Calculated properties

PET-MAD-S 1.6 (machine-learned potential) run on Zr4V4Sn3Ge (space group #107) finished: GH = 48.17 GPa, E_Hill = 127.6 GPa, highest zone-center phonon frequency of the computed cell = 276.5 1/cm, ZrVSn–ZrVGe mixing energy (P4/nmm endmembers as reference) = 15.96 meV per atom, polycrystalline Poisson's ratio ν (Hill average) = 0.325, longitudinal sound velocity vl (polycrystalline) = 5.070 km/s
r²SCAN run on MgAgGaTe3 (space group #8) (remark: without LO-TO splitting) finished: maximum zone-center phonon frequency (no LO-TO splitting) = 263 1/cm
GGA-PBEsol run on Ca4PbTeSe4 (space group #87) finished: hole effective mass mh* harmonically averaged over directions = 0.185 m_0, GH = 30.08 GPa, E_Hill = 75.11 GPa, second-order elastic constant C11 = 105.7 GPa, second-order elastic constant C12 = 28.28 GPa
r2SCAN+D3(BJ) run on NaAgGe2H6 (space group #6) finished: hole effective mass mh* harmonically averaged over directions = 0.975 m_0
HSE run on Mg2EuAs2 (space group #164) finished: mean atomic volume = 24.6 Å^3/atom
GGA-PBEsol run on YGaN2 (space group I-42d) finished: static relative permittivity = 20.7
HSE run on Al5AsSb4 (space group R3m), -2.4% biaxial strain in the (0001) plane, other dimensions held finished: calculated band gap Eg = 1.22 eV
MACE-MPA-0 (machine-learned potential) run on europium oxide chloride (space group #166) (remark: without LO-TO splitting) finished: maximum zone-center phonon frequency (no LO-TO splitting) = 365 1/cm
r²SCAN run on SrCaRh3Mg (space group #160) finished: mean atomic volume = 19.3 Å^3/atom
r²SCAN run on TiVC2 (space group P63/mmc) finished: mean atomic volume = 9.5 Å^3/atom
PET-OMat-S (machine-learned potential) run on RbKSrCaSb2 (space group #25) finished: mean atomic volume = 43.1 Å^3/atom
OFR2 run on YWF6 (space group Fm-3m) finished: heat of formation = -2.77 eV/atom